- intermetallic Y$_{3}$Ga$_{4}$Al$_{7}$ (C2/m): r2SCAN meta-GGA CIELAB lightness L* 84, CIE a* 0.00, CIE 1976 b* coordinate 1, C*$_{ab}$ 1
- Y2NiRh3 (R-3m): r2SCAN meta-GGA (remark: metallic, and in good metals electrons carry most of the heat) bulk/shear modulus ratio 2.74, longitudinal acoustic velocity 5.12 km s⁻¹, shear sound velocity 2.54 km s⁻¹, Debye sound velocity v$_{D}$ 2.85 km s⁻¹, Θ$_{D}$ 330 K, minimum lattice thermal conductivity 0.86 W/(m K)
- intermetallic Ca$_{3}$Cu$_{4}$Sn$_{4}$ (C2/m): r2SCAN meta-GGA free-carrier plasma energy without interband screening 4.31 eV, lowest bare plasma energy over all polarisations 3.28 eV, lowest plasmon energy 12.57 eV, −ε$_{1}$/ε$_{2}$ at 633 nm 0.29, α$_{s}$ (opaque sample) 43 %, visible transmittance T$_{vis}$ at a film thickness of 10 nm 38 %
- ruthenium iridium telluride (RuIrTe$_{4}$) (P2/m): r2SCAN meta-GGA resistivity × MFP, worst axis 23.2 ×10⁻¹⁶ Ω m²
- lanthanum ruthenium rhodium germanide (La$_{2}$RuRh$_{3}$Ge$_{4}$) (P$\bar{4}$m2): r2SCAN meta-GGA imaginary part of the interband dielectric function at 3 eV 9.5, imaginary part of the interband dielectric function at 5 eV 9.6
- B-type Dy$_{2}$O$_{3}$: r2SCAN meta-GGA m$_{e}$* (35° from [001]) 0.79 m_0, electron mass parallel to the b-axis 1.3 m_0, effective electron mass at 35° to the a* axis 1.5 m_0
- La2Rh3ZnSb4 (P-4m2): r2SCAN meta-GGA number of electrons in occupied 3d states per Zn atom 10, E$_{F}$-referenced center of mass of the occupied Zn 3d partial DOS -7.99 eV, number of electrons in occupied 5s states per Sb atom 1.5, E$_{F}$-referenced center of mass of the occupied Sb 5s partial DOS -10.20 eV, number of electrons in occupied 5p states per Sb atom 3.4, E$_{F}$-referenced center of mass of the occupied Sb 5p partial DOS -3.80 eV
- intermetallic MgHf$_{2}$Rh$_{4}$Sn (R$\bar{3}$m): r2SCAN meta-GGA EFG V$_{zz}$ (Mg) -0.20 ×10²¹ V/m², EFG asymmetry parameter η at the Mg site 0.00, size of the Mg NMR quadrupolar coupling C$_{Q}$ 0.959 MHz, maximum magnesium nuclear quadrupole resonance (NQR) frequency 0.288 MHz, EFG V$_{zz}$ (Hf) 1.31 ×10²¹ V/m², EFG asymmetry parameter η at the Hf site 0.00
- Ba2AuZn (P4/mmm): r2SCAN meta-GGA ⟨q$_{Bader}$⟩(Ba) 1.14 e, ⟨q$_{Bader}$⟩(Au) -1.30 e, ⟨q$_{Bader}$⟩(Zn) -0.99 e
- bismuth copper ruthenium oxide (Bi$_{2}$CuRuO$_{6}$) (P2$_{1}$/c): r2SCAN meta-GGA abs(m$_{spin}$) on Cu (SOC) 0.50 Bohr magnetons, abs(m$_{spin}$) on Ru (SOC) 1.08 Bohr magnetons
- C₄H₈AgN₃S (P2₁/m): r2SCAN+rVV10 number of electrons in occupied 1s states per H atom 0.6, occupied H 1s band center relative to the valence band maximum -5.74 eV, number of electrons in occupied 3p states per S atom 4.4, occupied S 3p band center relative to the valence band maximum -1.83 eV
- YOBr (P4/nmm): r2SCAN+rVV10 shifted to the HSE06 gap energy at which direct absorption first reaches 1 per micrometre 6.11 eV, theoretical optical absorption onset relative to E$_{g}$ 0.47 eV, energy at which direct absorption first reaches 10 per micrometre 6.45 eV, optical absorption coefficient for vertical transitions at a wavelength of 589 nm 0.00 per μm, theoretical maximum power conversion efficiency of a 0.5 μm thick solar cell from direct absorption 0.0 %